r2SCAN-D4//ωB97X-D3(BJ) predicts that gaseous Mn(iPr-amd) (name: (N,N'-diisopropylacetamidinato)manganese) (remark: the quintet is spin-contaminated, so the true gap may differ much) has a septet → quintet electronic energy change ΔEel of 0.73 eV. B2GP-PLYP-D3(BJ)//ωB97X-D3(BJ) predicts that gaseous CrBr⁻ (septet, anion of: chromium monobromide) (remark: the quintet is spin-contaminated, so the true gap may differ much; a ground state's spin is unsure) has a septet → quintet electronic energy change ΔEel of 0.20 eV.